## a free-standing (0001) film of 7 cation layers cut from α (corundum, R-3c) Al2O3, indexed on a 4.8 × 4.8 × 13.0 Å cell, 2×2 cell, bare, doped with 1 Ga for Al per 78 Å² cell, dopants in the middle layers
r2SCAN+rVV10 results
remark: not checked against measurements
solution energy (taking up β-Ga2O3 and giving off corundum): 0.142 eV per Ga
doping-induced change in vacuum-level offset (absolute value): 0.09 eV